First-principles data

1. Co [Fm-3m], Mn-Mn pair (Mn on Co's site), 108-site supercell: r²SCAN d(Mn–Mn) in the lowest-energy structure found 4.98 Å